Task: estimate the r2SCAN+D3(BJ) result for Ga7AlSe5S3 (space group P3m1).
Answer: electron band mass 0.51 m_e

Q: What does vdW-DF-C09 give for tetragonal AuHg<sub>4</sub> (space group I4/mmm, #139)?
A: The average DOS within approximately ±0.2 eV of the Fermi level is 0.369 states/eV per atom.

Q: What does DFT-r2SCAN give for cubic Cr<sub>6</sub>NiPt (space group Pm-3, #200) (remark: doubtful: a missing or small moment may come from starting with too little spin, or none)?
A: The formation energy is 0.25 eV/atom.

Task: estimate the r2SCAN+D3(BJ)-ATM result for C16H12S2 (space group P21).
Answer: calculated lowest direct bandgap 2.891 eV

Task: estimate the DFT-HSE06 result for trigonal Ba<sub>3</sub>Mg<sub>2</sub>Cu<sub>2</sub>As<sub>4</sub> (space group P-3m1, #164).
Answer: electron band mass 0.68 m_e

Task: estimate the DFT-PBEsol result for hexagonal La<sub>6</sub>CoSn<sub>2</sub> (space group P-62m, #189).
Answer: second-order elastic constant C<sub>33</sub> 63.59 GPa, second-order elastic constant C<sub>44</sub> 19.90 GPa, ν<sub>H</sub> 0.344, aggregate compressional wave velocity V<sub>P</sub> 3.201 km s⁻¹, shear sound speed (polycrystalline) 1.563 km s⁻¹ and Θ<sub>D</sub> (elastic) 170.1 K

Q: What does DFT (LDA) give for tetragonal beryllia (space group P4<sub>2</sub>/mnm, #136) (+3% biaxial strain in the (100) plane)?
A: The m<sub>h</sub>* (harmonic average over directions) is 1.385 m_e.

Q: What does vdW-DF3-opt2 give for monoclinic Ca<sub>3</sub>MgO<sub>12</sub> (space group C2, #5)?
A: The m<sub>h</sub>* (harmonic average over directions) is 2.303 m_e.

Q: What does r2SCAN+SOC give for tetragonal InGa<sub>2</sub> (space group I4/mmm, #139)?
A: The formation energy is 0.12 eV/atom.

Task: estimate the HSE12 result for Y6FeSb2 (space group P-62m).
Answer: average DOS within approximately ±0.2 eV of the Fermi level 0.496 states/eV per atom, spin polarization near E<sub>F</sub> 49.68 % and largest single-site spin moment (m<sub>max</sub>) 2.984 μ_B

Task: estimate the PBEsol+D3(BJ) result for tetragonal SrAgTeBr (space group P4/nmm, #129).
Answer: formation energy -1.41 eV/atom

Task: estimate the DFT-HSE06 result for monoclinic Cd<sub>4</sub>ZnHgSe<sub>5</sub>Te (space group Cm, #8) (+3% uniaxial strain along [001]).
Answer: calculated lowest direct bandgap 0.866 eV, strain energy per atom 3.181 meV/atom and uniaxial stress σ (positive in tension) 1.326 GPa